r2SCAN+D3(BJ) gives monoclinic BiSbSSe2 (space group C2/m, No. 12) an enthalpy of formation of -0.36 eV atom⁻¹.
r2SCAN predicts that orthorhombic InAlAsBi (space group Pmmn, No. 59) (remark: doubtful: it includes the strain energy of another functional's geometry) has an enthalpy of formation of -0.05 eV atom⁻¹.
PBEsol predicts that tetragonal CuCaGeH (space group P4/nmm, No. 129) has an enthalpy of formation of -0.42 eV atom⁻¹.
PET-OMAD-S (machine-learned potential) predicts that ZnCd3S2Te2 (space group Fmm2) has an enthalpy of formation of -0.49 eV atom⁻¹.
PET-OMAD-S (machine-learned potential) gives rhombohedral La2Ge2S (space group R-3m, No. 166) an enthalpy of formation of -1.30 eV atom⁻¹.
LDA predicts that orthorhombic Pb4SrSe5 (space group Immm, No. 71) has an enthalpy of formation of -0.86 eV atom⁻¹.
r2SCAN+rVV10 gives monoclinic Hf3S4Se2 (space group Cm, No. 8) an enthalpy of formation of -1.77 eV atom⁻¹.
HSE06 gives monoclinic V3TaCN (space group Cm, No. 8) (remark: doubtful: it includes the strain energy of another functional's geometry) an enthalpy of formation of -0.79 eV atom⁻¹.